Formula & Theory & Remark & Result \\
\hline
a-In–Ge–Te (20 at.% In, 17 at.% Ge and 63 at.% Te) & r²SCAN+rVV10 & a learned potential made the glass & harmonic specific heat at 100 K 0.175 J g⁻¹ K⁻¹; harmonic specific heat at 150 K 0.195 J g⁻¹ K⁻¹; harmonic specific heat at 200 K 0.203 J g⁻¹ K⁻¹; harmonic specific heat at 250 K 0.208 J g⁻¹ K⁻¹; harmonic specific heat at room temperature 0.210 J g⁻¹ K⁻¹; harmonic specific heat at 400 K 0.212 J g⁻¹ K⁻¹ \\
a-InSiSnWOx (In:Si:Sn:W = 76:13:6:5) & r²SCAN+rVV10 & a learned potential made the glass & harmonic specific heat at 100 K 0.169 J g⁻¹ K⁻¹; harmonic specific heat at 150 K 0.243 J g⁻¹ K⁻¹; harmonic specific heat at 200 K 0.301 J g⁻¹ K⁻¹; harmonic specific heat at 250 K 0.344 J g⁻¹ K⁻¹; harmonic specific heat at room temperature 0.376 J g⁻¹ K⁻¹; harmonic specific heat at 400 K 0.418 J g⁻¹ K⁻¹ \\
a-Hf0.46Al0.38Si0.16Ox & r²SCAN+rVV10 & a learned potential made the glass & harmonic specific heat at 500 K 0.475 J g⁻¹ K⁻¹; harmonic specific heat at 600 K 0.497 J g⁻¹ K⁻¹ \\
amorphous Si80Al20 oxynitride with 80% N & r²SCAN+rVV10 & a learned potential made the glass & harmonic specific heat at 100 K 0.177 J g⁻¹ K⁻¹; harmonic specific heat at 150 K 0.331 J g⁻¹ K⁻¹; harmonic specific heat at 200 K 0.474 J g⁻¹ K⁻¹; harmonic specific heat at 250 K 0.599 J g⁻¹ K⁻¹; harmonic specific heat at room temperature 0.704 J g⁻¹ K⁻¹; harmonic specific heat at 400 K 0.862 J g⁻¹ K⁻¹ \\
a-AlBOx (Al:B = 55:45) & r²SCAN+rVV10 & a learned potential made the glass & harmonic specific heat at 100 K 0.259 J g⁻¹ K⁻¹; harmonic specific heat at 150 K 0.431 J g⁻¹ K⁻¹; harmonic specific heat at 200 K 0.585 J g⁻¹ K⁻¹; harmonic specific heat at 250 K 0.716 J g⁻¹ K⁻¹; harmonic specific heat at room temperature 0.825 J g⁻¹ K⁻¹; harmonic specific heat at 400 K 0.989 J g⁻¹ K⁻¹ \\
a-Si0.63Ca0.14Zn0.12Zr0.11Ox & r²SCAN+rVV10 & a learned potential made the glass & harmonic specific heat at 500 K 0.813 J g⁻¹ K⁻¹; harmonic specific heat at 600 K 0.857 J g⁻¹ K⁻¹ \\
amorphous Fe–Ni–Co–B alloy (52 at.% Fe, 24 at.% Ni, 12 at.% Co and 12 at.% B) & r²SCAN & a learned potential made the glass; some cells are partly ordered & harmonic specific heat at 500 K 0.462 J g⁻¹ K⁻¹; harmonic specific heat at 600 K 0.469 J g⁻¹ K⁻¹ \\
amorphous Si68Ca25Zr7 oxynitride with 5% N & r²SCAN+rVV10 & a learned potential made the glass & harmonic specific heat at 500 K 0.876 J g⁻¹ K⁻¹; harmonic specific heat at 600 K 0.926 J g⁻¹ K⁻¹ \\